formula, space group, method, magnetization M [μ_B/atom]
tetragonal Nb6MoCo, #139, r2SCAN, 0.10
orthorhombic Cu(AsF6)F, #74, r2SCAN, 0.00
BaV6Se8, R-3, r2SCAN, 0.00
hexagonal CrFeRh, #187, r2SCAN, 0.00
tetragonal SrEu2SbI3, #123, r2SCAN+rVV10, 2.00
orthorhombic TcI2F2, #71, r2SCAN+rVV10, 0.00
tetragonal MgCo5Al4, #123, r2SCAN, 0.00
AgCrUS4, Imma, r2SCAN, 0.71
orthorhombic LaMn2Si3, #63, r2SCAN, 0.00
monoclinic CaCuCl4, #14, r2SCAN+U+rVV10, 0.17
monoclinic Cu2NiGeS4, #5, r2SCAN, 0.00
CrNbTe5, P21/m, r2SCAN+rVV10, 0.00
cubic Ni7Rh, #225, r2SCAN, 0.78
monoclinic MnCoSi2, #4, r2SCAN, 0.51
monoclinic Cs5FeO4, #14, r2SCAN+U+rVV10, 0.00
Ni5Ir, Cm, r2SCAN, 0.71
orthorhombic Mn2Rh, #62, r2SCAN, 0.00
triclinic C7H14MnO12, #2, r2SCAN+U+rVV10, 0.00
orthorhombic Sc2Mg5Zr, #38, r2SCAN, 0.00
triclinic Ti5Ta4Nb2, #2, r2SCAN, 0.06
tetragonal Ni4Au3, #139, r2SCAN, 0.00
monoclinic Nb2NiS5, #12, r2SCAN, 0.00
orthorhombic Fe3NiPt4, #51, r2SCAN, 1.51
orthorhombic LiTiMoO4, #63, r2SCAN+U, 0.00
tetragonal Co4CuAl5, #123, r2SCAN, 0.00
orthorhombic MnInZrF7, #63, r2SCAN+U, 0.00
monoclinic Tl3CeY2Te6, #12, r2SCAN+rVV10, 0.00
tetragonal Co3Ni12Ga, #123, r2SCAN, 0.86
tetragonal FeNi5Zn2, #139, r2SCAN, 0.00
cubic TiMnRuSb, #216, r2SCAN, 0.00
rhombohedral RbNpF6, #148, r2SCAN+U, 0.25
tetragonal Co4In, #87, r2SCAN, 1.35